{"compound": "Fr₃TcO₄", "space_group": "Pmn2₁, No. 31", "method": "r2SCAN+rVV10 shifted to the HSE06 gap", "refractive index at long wavelengths": 1.86, "electronic permittivity": 3.47, "refractive index at 589 nm": 1.96, "birefringence at long wavelengths": 0.016, "birefringence at 589 nm": 0.033, "onset of direct absorption at 1 per μm [eV]": 1.90}
{"compound": "Ca2Ni5Si4", "space_group": "Fmmm", "method": "r²SCAN", "nearest neighbours (Ni–Si) [Å]": 2.27, "nearest neighbours (Ca–Si) [Å]": 3.01}
{"compound": "Ba₂Mn₃Bi₂O₂", "space_group": "I4/mmm, No. 139", "method": "r²SCAN", "bulk over shear modulus": 1.58, "longitudinal sound speed [km/s]": 3.67, "transverse sound speed [km/s]": 2.15, "mean sound speed [km/s]": 2.38, "Debye temperature [K]": 250, "minimum lattice thermal conductivity [W/(m K)]": 0.55}
{"compound": "Ho₂Ru₂O₇", "space_group": "Fd-3m, No. 227", "method": "r2SCAN shifted to the HSE06 gap", "direct absorption at 589 nm [per μm]": 9.9, "efficiency of an ideal solar cell 0.5 μm thick by direct absorption [%]": 21.3}
{"compound": "CaMgTi₂O₆", "space_group": "R3, No. 146", "method": "r²SCAN", "electron mass (in the ab plane) [m_e]": 4.3, "electron mass (along c) [m_e]": 16}
{"compound": "GdYbCd2", "space_group": "Fm-3m", "method": "r²SCAN", "states at the Fermi level [per eV per atom]": 0.80}
{"compound": "LaHfTaIr₂", "space_group": "I-4m2, No. 119", "method": "r²SCAN", "plasma frequency [eV]": 4.07, "rms Fermi velocity [×10⁵ m/s]": 4.97, "resistivity times mean free path [×10⁻¹⁶ Ω m²]": 15.1, "lowest plasma frequency [eV]": 3.01, "highest plasma frequency [eV]": 4.51, "resistivity times mean free path along best axis [×10⁻¹⁶ Ω m²]": 12.5}
{"compound": "TiIr₂", "space_group": "Cmmm, No. 65", "method": "r²SCAN", "bulk modulus [GPa]": 287}
{"compound": "Sc4Ge2O", "space_group": "I4/mmm", "method": "r²SCAN", "interband ε2 (3 eV)": 10, "interband ε2 (5 eV)": 7.4}
{"compound": "TlLu₂F₇", "space_group": "Cmmm, No. 65", "method": "r²SCAN", "electron density of states mass [m_e]": 1.6, "effective density of conduction states at 300 K [per cm³]": 5.2e+19, "distance to the next conduction band [eV]": 0.77, "hole mass [m_e]": 7.7, "hole density of states mass [m_e]": 9.0, "effective density of valence states at 300 K [per cm³]": 6.8e+20}
{"compound": "LiPdIn₂", "space_group": "Fm-3m, No. 225", "method": "r²SCAN", "bulk modulus [GPa]": 81}
{"compound": "Ba₂Co₁₂Si₇", "space_group": "P-6, No. 174", "method": "r²SCAN", "electrons per atom (filled shells, Ba 5p)": 5.9, "band centre from the Fermi level (filled shells, Ba 5p) [eV]": -12.70, "electrons per atom (filled shells, Co 3d)": 8.0, "band centre from the Fermi level (filled shells, Co 3d) [eV]": -1.92, "electrons per atom (filled shells, Si 3p)": 3.1, "band centre from the Fermi level (filled shells, Si 3p) [eV]": -3.83}